{"compound": "a free-standing (100) film of 6 cation layers cut from antipolar orthorhombic (Pbca) HfO2", "system": "indexed on a 10.0 × 5.2 × 5.0 Å cell, with 2 HF taken up on each face per 26 Å² cell", "method": "one-shot HSE06 on r2SCAN+rVV10 orbitals and geometries", "remark": "not checked against measurements; sensitive to the arrangement of H", "change in ionisation energy from the bare film (from the bulk band edge, mean of both faces) [eV]": 0.13}
{"compound": "a free-standing (111) film of 8 cation layers cut from polar orthorhombic (Pca21) ZrO2", "system": "polar axis c, with 4 H2O taken up on each face per 46 Å² cell", "method": "one-shot HSE06 on r2SCAN+rVV10 orbitals and geometries", "remark": "not checked against measurements; some molecules are loosely bound and turn easily; sensitive to the arrangement of H", "change in ionisation energy from the bare film (from the bulk band edge, mean of both faces) [eV]": -0.68}
{"compound": "isolated slab with 8 metal-atom layers built from bulk ferroelectric Pca21 Hf0.5Zr0.5O2 in the (101) orientation", "system": "polarized along c, alternating planes of hafnium and zirconium, 1 oxygen per 37 Å² of each face exchanged for 2 fluorine apiece", "method": "one-shot HSE06 on r2SCAN+rVV10 orbitals and geometries", "remark": "not checked against measurements; it may have no barrier to the lower form; only metastable", "change in ionisation energy from the bare film (from the bulk band edge, mean of both faces) [eV]": 1.77}
{"compound": "suspended 6-cation-layer-thick TiO2 membrane cut parallel to the (112) plane of anatase (I41/amd)", "system": "double-sided H2O adsorption, 4 per side per 29 Å² cell", "method": "one-shot HSE06 on r2SCAN+rVV10 orbitals and geometries", "remark": "not checked against measurements; some molecules are loosely bound and turn easily; sensitive to the arrangement of H", "change in ionisation energy from the bare film (from the bulk band edge, mean of both faces) [eV]": -0.91}